Mg5RhPd5Bi (P4/nmm)
functional: r²SCAN
ρ: 8.14 g/cm³
energy relative to competing phases: 57 meV atom⁻¹
cohesion energy: 3.64 eV atom⁻¹
density of states at the Fermi energy: 0.36 per eV per atom

ilmenite-type MnZnO$_3$
functional: r2SCAN+U
magnetic moment per atom: 0.6 μ_B/atom

TaRu3C (Pm-3m), compare: mixture
functional: LDA
LDA equilibrium volume: 12.64 Å³/atom
E$_f$ (LDA): -0.089 eV atom⁻¹

monoclinic ordered Cu$_2$Se$_{0.375}$S$_{0.625}$ (Pm, #6)
functional: r²SCAN
heat of formation: -0.2 eV atom⁻¹

SrNb2Se4 (Cmm2)
functional: r2SCAN+rVV10
magnetic moment per atom: 0.0 μ_B/atom

spinel Fe$_2$ZnO$_4$
functional: r2SCAN+U
magnetic moment per atom: 0.0 μ_B/atom

monoclinic AgMgPO$_4$·H$_2$O (Pc, #7)
functional: HSE06
calculated E$_g$^dir: 4.08 eV
calculated energy gap including spin-orbit interaction: 3.75 eV
ρ: 3.69 g/cm³
energy relative to competing phases: 15 meV atom⁻¹

monoclinic Mg$_9$Zn$_2$O$_{11}$HF (P2$_1$/m, #11)
functional: r2SCAN+rVV10
electron DOS mass: 0.38 mₑ
DOS effective mass m$_d$* for holes: 9.50 mₑ
minimum CB to CB+1 separation ΔE$_{min}$ around the CBM: 1.12 eV
electron effective mass in the lightest direction: 0.38 mₑ
electron effective mass in the heaviest direction: 0.39 mₑ
energy separation between the CBM and the opposite-spin conduction band edge: 0.00 eV

monoclinic TcTa$_6$USr$_{16}$O$_{24}$N$_8$ (P2, #3)
functional: r²SCAN
magnetic moment per atom: 0.0 μ_B/atom

orthorhombic Al$_{18}$InAu$_{17}$S$_{36}$ (Amm2, #38)
functional: HSE06
calculated E$_{gap}$: 1.1 eV

monoclinic NbAlTe$_2$I$_5$ (C2/m, #12)
functional: r2SCAN+rVV10
ρ: 4.86 g/cm³
energy relative to competing phases: 31 meV atom⁻¹
cohesion energy: 3.11 eV atom⁻¹

tetragonal VGe$_2$ (I4/mmm, #139)
functional: r²SCAN
heat of formation: -0.1 eV atom⁻¹

hexagonal Al$_3$Sr (P6$_3$/mmc, #194)
functional: r²SCAN
ρ: 3.19 g/cm³
energy relative to competing phases: 43 meV atom⁻¹
cohesion energy: 3.37 eV atom⁻¹
density of states at the Fermi energy: 0.42 per eV per atom

triclinic Nb$_8$O$_7$N$_9$ (P1, #1)
functional: r²SCAN
heat of formation: -1.8 eV atom⁻¹

hexagonal Mo$_3$B$_2$S$_9$ (P$\bar{6}$2m, #189)
functional: r2SCAN+rVV10
modulus of rigidity (G): 31 GPa
elastic modulus: 76 GPa

rhombohedral TaSe$_2$ (R$\bar{3}$m, #166)
functional: r2SCAN+rVV10
magnetic moment per atom: 0.0 μ_B/atom